DFT results

compound; space group; theory; energy separation ΔE to the next valence band [eV]
InKO₈Se₂; R-3, #148; r2SCAN meta-GGA; 0.00
AlAs₂Li₃Mo₂O₁₄; P-1, #2; r2SCAN meta-GGA; 0.01
C₁₄H₃₄N₄O₄; P-1, #2; r2SCAN+rVV10; 0.04
Rb3La3ZrSe8; R-3m; r2SCAN+rVV10; 0.00
C₁₆H₂₃N₃O₅; P1, #1; r2SCAN+rVV10; 0.60
AuCeRbSe₃; Cmcm, #63; r2SCAN+rVV10; 0.10
C₄H₈ClF₂NO₂; P2₁/c, #14; r2SCAN+rVV10; 0.00
SnGeSi2; I-42d; r2SCAN meta-GGA; 0.00
NaBO2; R-3c; r2SCAN meta-GGA; 0.19
C22H32N12O10Zn; P-1; r2SCAN+rVV10; 0.01
LaPaSe4; P4/mmm; r2SCAN+rVV10; 0.71
C₁₈H₂₆N₆O₁₀; P-1, #2; r2SCAN+rVV10; 0.00
NaGaWO5; C2/c; r2SCAN meta-GGA; 0.09
HgBr; I4/mmm; r2SCAN+rVV10; 0.50
As₄Pd₄Ti₃; I-42m, #121; r2SCAN meta-GGA; 0.00
K2ThSb2O6; P-3m1; r2SCAN+rVV10; 0.15
Ag₃FS; R3, #146; r2SCAN meta-GGA; 0.20
ZrGeO₄ (zirconium germanate); I4₁/amd, #141; r2SCAN meta-GGA; 0.08
C₁₂H₁₅ClN₂OS; P-1, #2; r2SCAN+rVV10; 0.01
C₇H₃Br₂NO; P-1, #2; r2SCAN+rVV10; 0.00
Li2TlYBr6; R3; r2SCAN+rVV10; 0.61
C₁₂H₁₈IN; P2₁, #4; r2SCAN+rVV10; 0.00
F₉Hg₂PbRb₃; P-3m1, #164; r2SCAN meta-GGA; 1.54
CaK₂O₇V₂; P-1, #2; r2SCAN meta-GGA; 0.02